Q: What does GGA-PBEsol give for ordered InAs₀.₈Sb₀.₂ [R3m] (-1.5% uniaxial strain along [11-20]) (remark: without LO-TO splitting)?
A: The maximum zone-center phonon frequency (no LO-TO splitting) is 217 1/cm.

Task: estimate the AM05 result for AgLiS [F-43m].
Answer: hole eff. mass (directional harmonic avg.) 0.287 mₑ, G_VRH 23.15 GPa, VRH Young's modulus 61.24 GPa, C11 85.93 GPa and C12 43.50 GPa